First-principles data

Cu (copper) (Fm-3m), indium as a solute on the (100) face, unreconstructed vicinal (9 -1 1) surface, steps along [011], terrace width 11.4 Å, one In atom per 7.6 Å of step length
functional: GGA-PBEsol
remark: not checked against measurements; the binding is too near zero to tell its sign
step-edge binding energy Eb (most favourable terrace site to most favourable step site, positive for attraction to the step): 0.05 eV
change in step line energy upon In segregation from the terrace to the step edge: -6 meV/Å
log10 enrichment factor of the preferred step site over the preferred terrace site from dilute-limit Boltzmann statistics at 25 °C: 0.8
log10 enrichment factor of the preferred step site over the preferred terrace site from dilute-limit Boltzmann statistics at 200 °C: 0.5
log10 enrichment factor of the preferred step site over the preferred terrace site from dilute-limit Boltzmann statistics at 400 °C: 0.4

Ru (ruthenium) (P6_3/mmc), atomic chlorine adsorbed on the (0001) surface, close-packed B step with a triangular microfacet, on unreconstructed stepped (01-19) with terraces averaging 10.5 Å wide between alternating A- and B-type steps, one Cl every 8.1 Å along the step
functional: r2SCAN+rVV10 on rescaled PBEsol geometries
remark: not checked against measurements
step-edge binding energy Eb (most favourable terrace site to most favourable step site, positive for attraction to the step): 0.23 eV
change in step line energy upon Cl segregation from the terrace to the step edge: -28 meV/Å
log10 enrichment factor of the preferred step site over the preferred terrace site from dilute-limit Boltzmann statistics at 25 °C: 3.8
log10 enrichment factor of the preferred step site over the preferred terrace site from dilute-limit Boltzmann statistics at 200 °C: 2.4
log10 enrichment factor of the preferred step site over the preferred terrace site from dilute-limit Boltzmann statistics at 400 °C: 1.7

Mo (Im-3m), solute Sn on the (110) surface, unreconstructed, with the step along [1-11], on the vicinal (5 4 -1) surface with terraces 11.5 Å wide, one Sn per 8.1 Å of step
functional: RPBE on rescaled PBEsol geometries
remark: not checked against measurements
step-edge binding energy Eb (most favourable terrace site to most favourable step site, positive for attraction to the step): 0.21 eV
change in step line energy upon Sn segregation from the terrace to the step edge: -26 meV/Å
log10 enrichment factor of the preferred step site over the preferred terrace site from dilute-limit Boltzmann statistics at 25 °C: 3.6
log10 enrichment factor of the preferred step site over the preferred terrace site from dilute-limit Boltzmann statistics at 200 °C: 2.3
log10 enrichment factor of the preferred step site over the preferred terrace site from dilute-limit Boltzmann statistics at 400 °C: 1.6